Calculated properties

Task: estimate the PBEsol result for a (11-20)-oriented surface of Ga1 P1 S1 Zn1 (R3m) (7.6 Å film).
Answer: theoretical min. direct gap 2.246 eV

Q: What does PBEsol+D3(BJ)+SOC give for a two-dimensional crystal of S1 Sn1 Te1 (P3m1) (1 layer) (remark: doubtful)?
A: The vacuum work function is 4.91 eV.